crystal & system & functional & remark & result \\
\hline
gaseous Hf(NHtBu)(OMe)3 & name: (tert-butylamido)trimethoxohafnium & r2SCAN-D4//ωB97X-D3(BJ) & not checked against measurements & vertical IE 7.61 eV; adiabatic ionization potential 7.23 eV \\
gaseous Ga(SiCl3)Cl2 & name: dichloro(trichlorosilyl)gallium & CCSD(T)//ωB97X-D3(BJ) & not checked against measurements & vertical IE 10.66 eV; adiabatic ionization potential 9.83 eV; EA_vert 0.97 eV; electron affinity (adiabatic) 2.04 eV; negative-ion vertical detachment energy 3.20 eV \\
gaseous CrO2(OH)(OiPr) & name: hydroxo(isopropoxo)dioxochromium & B2GP-PLYP-D3(BJ)//ωB97X-D3(BJ) & not checked against measurements; the double hybrid and the other functionals disagree; spin-contaminated & vertical IE 13.86 eV; electron affinity (adiabatic) 1.26 eV; negative-ion vertical detachment energy 1.82 eV \\
gaseous Ti(NCO)(NMe2)3 & name: tris(dimethylamido)(isocyanato)titanium & B2GP-PLYP-D3(BJ)//ωB97X-D3(BJ) & not checked against measurements & vertical IE 8.17 eV; adiabatic ionization potential 7.32 eV; electron affinity (adiabatic) 0.58 eV; negative-ion vertical detachment energy 1.20 eV \\
gaseous SiMe3(StBu) & name: (tert-butanethiolato)trimethylsilane & CCSD(T)//ωB97X-D3(BJ) & not checked against measurements & vertical IE 8.52 eV; adiabatic ionization potential 8.22 eV \\
gaseous Hf(OMe)4(SMe2) & name: (dimethyl sulfide)tetramethoxohafnium & ωB97M-V//ωB97X-D3(BJ) & not checked against measurements & vertical IE 8.97 eV; adiabatic ionization potential 7.91 eV; electron affinity (adiabatic, anion in loosely held pieces) 0.06 eV \\
gaseous AsMe2(OiPr) & name: isopropoxydimethylarsine & PBE0-D3(BJ)//ωB97X-D3(BJ) & not checked against measurements & vertical IE 8.56 eV; adiabatic ionization potential 7.84 eV \\
gaseous In(OH)(Me-amd)2 & name: bis(N,N'-dimethylacetamidinato)(hydroxo)indium & B2GP-PLYP-D3(BJ)//ωB97X-D3(BJ) & not checked against measurements & vertical IE 7.55 eV; adiabatic ionization potential 7.09 eV; adiabatic electron affinity (anion optimises to a rearranged structure) 0.05 eV; vertical detachment energy (VDE) of the structurally rearranged anion 2.37 eV \\
gaseous CoH(cod) & name: (1,5-cyclooctadiene)hydridocobalt & r2SCAN-D4//ωB97X-D3(BJ) & not checked against measurements; a ground state's spin is unsure & vertical IE 6.74 eV; adiabatic ionisation potential (AIP) for forming the rearranged cation 6.28 eV; electron affinity (adiabatic) 0.82 eV \\
gaseous La(iPr-fmd)3 & name: tris(N,N'-diisopropylformamidinato)lanthanum & r2SCAN-D4//ωB97X-D3(BJ) & not checked against measurements & vertical IE 6.48 eV; adiabatic ionization potential 6.53 eV \\
gaseous LaH(NMe2)2 & name: bis(dimethylamido)hydridolanthanum & PBE0-D3(BJ)//ωB97X-D3(BJ) & not checked against measurements & vertical IE 7.16 eV; adiabatic ionization potential 6.71 eV; EA_vert 0.36 eV; electron affinity (adiabatic) 0.44 eV; negative-ion vertical detachment energy 0.57 eV \\
gaseous Mg(iPr)2 & name: diisopropylmagnesium & CCSD(T)//ωB97X-D3(BJ) & not checked against measurements & vertical IE 7.62 eV; adiabatic ionization potential 7.17 eV; electron affinity (adiabatic) 0.29 eV; negative-ion vertical detachment energy 0.72 eV \\
gaseous WCl5(thf) & name: pentachloro(tetrahydrofuran)tungsten & r2SCAN-D4//ωB97X-D3(BJ) & not checked against measurements & vertical IE 7.65 eV; adiabatic ionization potential 7.56 eV; EA_vert 2.54 eV; electron affinity (adiabatic) 2.80 eV; negative-ion vertical detachment energy 2.95 eV \\
gaseous TePhCl & name: chloro(phenyl)tellurium & B2GP-PLYP-D3(BJ)//ωB97X-D3(BJ) & not checked against measurements & vertical IE 8.12 eV; adiabatic ionization potential 7.90 eV; EA_vert 0.63 eV; electron affinity (adiabatic) 1.68 eV \\
gaseous SiCl3(hmds) & name: (bis(trimethylsilyl)amino)trichlorosilane & PBE0-D3(BJ)//ωB97X-D3(BJ) & not checked against measurements & vertical IE 8.99 eV; adiabatic ionization potential 8.54 eV; electron affinity (adiabatic) 0.49 eV; negative-ion vertical detachment energy 2.69 eV \\
gaseous Ge(OH)(OtBu) & name: (tert-butoxo)(hydroxo)germanium & CCSD(T)//ωB97X-D3(BJ) & not checked against measurements & vertical IE 9.53 eV; adiabatic ionization potential 9.08 eV; electron affinity (adiabatic) 0.13 eV; negative-ion vertical detachment energy 0.59 eV \\
gaseous BMe2(CH2tBu) & name: dimethyl(neopentyl)borane & CCSD(T)//ωB97X-D3(BJ) & - & vertical IE 10.19 eV; adiabatic ionization potential 9.18 eV \\
gaseous Y(vinyl)3 & name: trivinylyttrium & ωB97M-V//ωB97X-D3(BJ) & not checked against measurements & vertical IE 8.87 eV; adiabatic ionisation potential (AIP) for forming the rearranged cation 5.20 eV; electron affinity (adiabatic) 0.20 eV; negative-ion vertical detachment energy 0.67 eV \\
gaseous TeCl(NHtBu) & name: (tert-butylamido)chlorotellurium & r2SCAN-D4//ωB97X-D3(BJ) & not checked against measurements & vertical IE 7.98 eV; EA_vert 0.20 eV; electron affinity (adiabatic) 1.59 eV; negative-ion vertical detachment energy 2.71 eV \\
gaseous BH2(NiPr2) & name: (diisopropylamino)borane & PBE0-D3(BJ)//ωB97X-D3(BJ) & - & vertical IE 8.94 eV \\
gaseous ScEt3 & name: triethylscandium & PBE0-D3(BJ)//ωB97X-D3(BJ) & not checked against measurements & vertical IE 7.58 eV; adiabatic ionization potential 6.98 eV; adiabatic electron affinity (anion optimises to a rearranged structure) 0.42 eV; vertical detachment energy (VDE) of the structurally rearranged anion 0.78 eV \\
gaseous ZnMePh & name: methyl(phenyl)zinc & CCSD(T)//ωB97X-D3(BJ) & not checked against measurements & vertical IE 9.05 eV; adiabatic ionization potential 8.70 eV \\
gaseous Mg(OH)(hfac) & name: (hexafluoroacetylacetonato)(hydroxo)magnesium & ωB97M-V//ωB97X-D3(BJ) & not checked against measurements & vertical IE 10.28 eV; adiabatic ionization potential 9.82 eV; EA_vert 1.39 eV; electron affinity (adiabatic) 1.96 eV; negative-ion vertical detachment energy 2.42 eV \\
gaseous La(OAc)3 & name: tris(acetato)lanthanum & ωB97M-V//ωB97X-D3(BJ) & not checked against measurements & vertical IE 10.51 eV; adiabatic ionisation potential (AIP) for forming the rearranged cation 9.41 eV \\